Crystal; System; Method; Remark; Initial-state oxygen 1s core-electron binding energy minus its mean value in the film without defects [eV]; Initial-state contribution to the O 1s binding energy shift, referenced to the same atom with no defect present [eV]
non-crystalline InGaZnO4; "O atom (bonded to 2 In, 1 Ga and 1 Zn; 2.64 Å from the defect) at an O vacancy holding one H (charge -1; as H on metal; the missing O was bonded to 3 In and 1 Zn; nearest metals Zn at 1.7 Å, In at 2.0 Å, In at 2.3 Å, In at 2.3 Å and Zn at 3.0 Å)"; DFT (r2SCAN); "not checked against measurements; a learned potential made the glass; it may ionize in a larger cell; metals trap two of the electrons, and in HSE06 such forms are almost never as stable as charge +1; without the cell's charged background, about 0.2 eV higher per unit of positive charge; with the core hole its sign may differ"; -0.19; -0.11